DFT results

Compound	Symmetry	System	Method	Result
GaCoTi	P-62m, no. 189	-	r2SCAN meta-GGA	bulk modulus 156 GPa
Be2CdSe3	Fdd2, no. 43	-	r²SCAN+rVV10	energy of formation -0.82 eV/atom
Li8As2Te	R-3m, no. 166	-	r2SCAN meta-GGA	density 2.82 g/cm³; energy above competing phases 15 meV/atom; cohesive energy 2.78 eV/atom
GaPdNb6	Pm-3, no. 200	-	r2SCAN meta-GGA	lowest plasma frequency of any direction 3.47 eV; highest plasma frequency of any direction 3.47 eV; plasma frequency along a 3.47 eV; plasma frequency along b 3.47 eV; plasma frequency along c 3.47 eV; root-mean-square Fermi velocity 2.62 10⁵ m/s
MgAg2SiSe3S	Cm, no. 8	-	r2SCAN meta-GGA	calculated band gap 1.35 eV
Sb4As3S	Pm, no. 6	-	r²SCAN+rVV10	volume 25.3 Å³/atom
GaTa3O9	Pmc21	-	r²SCANh	calculated least direct gap 4.29 eV; density 8.05 g/cm³; energy above competing phases 101 meV/atom
Zr4HfN	C2/c, no. 15	(71-1) face	r2SCAN meta-GGA	work function 3.31 eV
Dy2BC	C2/m, no. 12	-	Meep, on r²SCAN	contrast of the mask's dense lines 98.7 %; mask's difference in best focus between two pitches 6.1 nm
Ge8Se7S	P-1	-	AMSET without the carriers' screening of phonons (r²SCAN's bands fitted to HSE06's, with spin-orbit coupling)	mobility of holes at 600 K by AMSET 15 cm²/(V s); peak power factor with holes at 600 K by AMSET 14.4 μW/(cm K²); Seebeck coefficient with 10¹⁹ holes per cm³ at 600 K by AMSET 431 μV/K; peak figure of merit with holes at 600 K for an assumed lattice 0.60; mobility of holes at 600 K by AMSET along the second-best axis 13 cm²/(V s); rate at which polar phonons scatter holes in the pure crystal at 600 K 106.3 per ps
Fe3Ga4	C2/m	-	r2SCAN meta-GGA	bulk modulus 125 GPa
Sc3SiN2	P6_3/mmc, no. 194	-	r2SCAN meta-GGA	width of the hyperbolic range of photon energy 0.00 eV; chroma C* 4; lightness L* 74; redness a* 0.00; yellowness b* 4; least plasma energy over polarisations 1.61 eV